Computed values

Calculations on triclinic In2ScGaAl4O12 (P1) with DFT-HSE06 yield a theoretical bandgap energy of 4.1 eV. With DFT-r2SCAN, we obtain for fluorite-type lanthanum dihydride (Fm-3m) (remark: doubtful: it includes the strain energy of another functional's geometry) a ΔE_f of -0.7 eV/atom. Measurements on it find a formation enthalpy of -49.6 kcal/mol (dissociation pressure).